Computed values

- Pd5Cu3 [Cmmm], neutral Pd vacancy (site 2 of 3), 32-atom cell, Pd-rich: r2SCAN+D3(BJ) formation energy 1.53 eV
- rhombohedral Bi₂PbS₄ [R3̄m], neutral Bi self-interstitial, 28-atom supercell, referenced to the pure elements: optB88-vdW (remark: doubtful: it includes the strain energy of another functional's geometry) formation energy 3.02 eV
- hexagonal Sc₈Se [P6̄2m], neutral Sc self-interstitial, 27-atom simulation cell, Se-rich chemical potentials: MACE-MPA-0 (machine-learned potential) formation energy 2.64 eV
- cubic AlCuGe [F4̄3m], neutral Cu on the Al site, 24-atom supercell, referenced to the pure elements: MACE-MPA-0 (machine-learned potential) formation energy 0.40 eV
- tetragonal AlGeSc [P4/nmm], neutral Al-site vacancy, 24-atom supercell, referenced to the pure elements: DFT-r2SCAN formation energy 0.42 eV
- AgSbO3 [C2/m], neutral Ag-on-Sb antisite, 30-atom cell, from the pure elements: DFT-r2SCAN formation energy 6.51 eV
- AgSn4 [C2/m], neutral Ag vacancy, 30-atom cell, Sn-rich: DFT-r2SCAN formation energy 0.93 eV
- Sc2InN3 [P4/mmm], neutral N vacancy (next to 4 In and 2 Sc), 48-atom cell, from the pure elements: DFT-r2SCAN formation energy 2.02 eV
- trigonal Al₂C₄Ta₅W [P3̄m1], neutral Ta on the Al site, 48-atom supercell, referenced to the pure elements: DFT-PBEsol formation energy 1.11 eV
- orthorhombic GeIrSr₂ [Amm2], neutral Sr-site vacancy (next to 4 Ge and 3 Ir), 32-atom supercell, referenced to the pure elements: DFT-r2SCAN (remark: doubtful: it includes the strain energy of another functional's geometry) formation energy 2.07 eV
- monoclinic Be₂Cd₂S₇Zn₃ [Cm], neutral Be-site vacancy (site 1 of 2), 42-atom supercell, referenced to the pure elements: r2SCAN+D3(BJ) formation energy 4.77 eV
- rhombohedral ordered Sn₀.₄Ge₀.₆Se₀.₄Te₀.₆ [R3m], neutral Ge-site vacancy (site 3 of 3), 40-atom supercell, referenced to the pure elements: SevenNet-l3i5 (machine-learned potential) formation energy 0.09 eV
- cubic AgInZr₆ [Pm3̄], neutral Zr-site vacancy, 32-atom supercell, referenced to the pure elements: DFT (LDA) (remark: doubtful: it includes the strain energy of another functional's geometry) formation energy 3.00 eV
- monoclinic Al₃As₅Ga₃N [Pm], neutral N on the Ga site (site 1 of 3), 24-atom supercell, referenced to the pure elements: r2SCAN-L (remark: doubtful: it includes the strain energy of another functional's geometry) formation energy 3.92 eV
- tetragonal La₂MnNZn [P4/mmm], neutral Zn-site vacancy, 30-atom supercell, referenced to the pure elements: DFT-r2SCAN formation energy 1.07 eV
- orthorhombic Al₄Pt₂TaTi [Pmm2], neutral C interstitial defect, 32-atom supercell, referenced to the pure elements: DFT-PBEsol formation energy 0.48 eV
- hexagonal Mg₁₅Sb [P6̄m2], neutral Sb on the Mg site (site 2 of 5), 48-atom simulation cell, Sb-rich chemical potentials: PET-OMat-S (machine-learned potential) formation energy -0.51 eV
- Ru4Zn2GaGe [P4/mmm], neutral Ge-on-Ru antisite, 32-atom cell, from the pure elements: PET-OMat-S (machine-learned potential) formation energy 0.72 eV
- hexagonal ordered W₀.₇₅Mo₀.₂₅SeTe [P6̄m2], neutral Se on the Mo site, 48-atom supercell, referenced to the pure elements: rVV10 formation energy 3.99 eV
- MnCr2GeSe6 [R3], neutral Cr vacancy (site 2 of 2), 30-atom cell, from the pure elements: DFT (LDA) (remark: doubtful: it includes the strain energy of another functional's geometry) formation energy 1.73 eV
- cubic Ba₂BiO₆Sn [Fm3̄m], neutral Ba-site vacancy, 40-atom supercell, referenced to the pure elements: DFT-HSE06 (remark: doubtful: it includes the strain energy of another functional's geometry) formation energy 6.48 eV
- tetragonal Cd₆SSe₂Te₃ [P4̄m2], neutral Se-site vacancy, 24-atom supercell, referenced to the pure elements: PET-OMat-S (machine-learned potential) formation energy 2.25 eV
- tetragonal Mg₂Rh₃W [P4/mmm], neutral Mg-site vacancy, 24-atom supercell, referenced to the pure elements: DFT-HSE06 (remark: doubtful: it includes the strain energy of another functional's geometry) formation energy 3.12 eV
- tetragonal Ag₂AuSn [P4/mmm], neutral Ag-site vacancy, 32-atom supercell, referenced to the pure elements: DFT-r2SCAN formation energy 0.26 eV